{"compound": "O3-LiTiS₂", "method": "r²SCAN", "remark": "doubtful", "net spin moment [μ_B/atom]": 0.23}
{"compound": "B6 Ni4 O15", "space_group": "#146", "method": "PBE+U", "net spin moment [μ_B/atom]": 0.16}